DFT results

We ran Boltzmann equation in r2SCAN on ordered Mg$_{0.5}$Hg$_{0.5}$Te [#122] (temperature: 300) and found that its mean lattice thermal conductivity at 300 K by the Boltzmann equation in r2SCAN is 0.81 W/(m K), its lattice thermal conductivity in its worst direction at 300 K by the Boltzmann equation in r2SCAN is 0.80 W/(m K), its ratio of the best direction's lattice thermal conductivity to the worst's at 300 K by the Boltzmann equation in r2SCAN is 1.03, its mean width of the phonons, as a share of their frequency, at 300 K by the Boltzmann equation in r2SCAN is 4.43 % and its share of the lattice thermal conductivity that is tunnelling between modes at 300 K by the Boltzmann equation in r2SCAN is 10.26 %.
We ran Boltzmann equation in r2SCAN on ScAsS [Pnma] (temperature: 300) and found that its mean lattice thermal conductivity at 300 K by the Boltzmann equation in r2SCAN is 4.58 W/(m K), its lattice thermal conductivity in r2SCAN at 300 K in the worst direction is 1.95 W/(m K), its ratio of the lattice thermal conductivity in r2SCAN at 300 K in the best direction to that in the worst is 3.96, its mean width of the phonons, as a share of their frequency, in r2SCAN at 300 K is 1.2 % and its share of the lattice thermal conductivity that is tunnelling between modes at 300 K by the Boltzmann equation in r2SCAN is 3.89 %.
We ran r2SCAN with independent particles and r2SCANh's gap, at long wavelengths on wurtzite-stannite copper zinc silicon selenide (gap: own, wavelength: 589, thickness: 500) and found that its long-wave refractive index by independent particles is 2.703 and its long-wave birefringence by independent particles is 0.083.
We ran r2SCAN+rVV10 on SrTh3Bi4 [Cmmm] and found that its density is 9.69 g/cm³, its energy above competing phases is 6 meV/atom, its cohesive energy is 4.78 eV/atom and its states at Fermi level is 0.47 per eV per atom.
When indium titanate (In$_2$TiO$_5$) [#62] (carriers: electrons) is calculated with DFT-HSE06, the least vertical distance from the electrons' band to the next, near its edge, in HSE06, up to 5 eV is 0.79 eV.
When C4 Ta1 Ti4 [#87] is calculated with derived from the Boltzmann equation for a metal (on r2SCAN's electron-phonon coupling, with PBEsol's spin-orbit correction), the product of density and phonon-limited resistivity at 300 K is 213.2 μΩ cm g/cm³.
We ran DFT-r2SCAN on Ge1 Pt1 Sr1 Zn3 [#187] and found that its volume is 19 Å³/atom.
We ran r2SCAN+DMFT at 600 K with a fixed double counting, paramagnetic, with an assumed rate for phonons on MnNi4 [I4/m] and found that its resistivity at 600 K by DMFT is 61 μΩ cm and its Seebeck coefficient at 600 K by DMFT is 4.9 μV/K.
We ran r2SCAN, at 300 K with vibrations on Mg1 Ni3 P2 [#12] and found that its volume at 300 K with vibrations by r2SCAN is 12.64 Å³ per atom.
We ran revTPSS on C2 Co1 Ta4 [#63] and found that its formation energy is -0.6 eV/atom.
We ran DFT-r2SCAN on the (10-10) surface of TmMn6Ge6 [P6/mmm] and found that its surface energy is 1.4 J/m2.
As measured, LiInSe2 (Pna21) has a density of 4.47 g/cm³ (orthorhombic). We ran r2SCAN+rVV10 on lithium selenoindate (LiInSe$_2$) [#33] and found that its density is 4.47 g/cm³, its energy above competing phases is -55 meV/atom and its cohesive energy is 3.44 eV/atom.
We ran DFT-HSE06 on Er1 I1 Se1 [#59] (remark: 4f levels left out) and found that its computed least direct gap is 2.99 eV and its computed band gap with spin-orbit coupling is 2.76 eV.
We ran DFT-r2SCAN on AgMg2InSe4 [Pmn21] and found that its bulk modulus is 49 GPa.
We ran DFT-r2SCAN on ZnGa2GeN4 [Pmn21] (temperature: 300) and found that its lattice thermal conductivity along c at 300 K by the Boltzmann equation in r2SCAN is 98.01 W/(m K).
We ran DFT-r2SCAN on Zn5SeS4 [I-4m2] and found that its computed Kane energy of the transition across the least direct gap is 6.82 eV.